Si, Zn on a lattice site adjacent to As on a lattice site, charge +1, spin 1, about C3v symmetry, nucleus: Si with 4 Si at 2.35 to 2.36 Å, 7.7 Å from the atom with the most spin, mean of 6 alike | DD-PBE0 on HSE06 geometries (remark: the ground state is unsure; probably depends on the cell's size) | ∫(ρ↑ − ρ↓) dV over the atom's Voronoi cell 0.015 electrons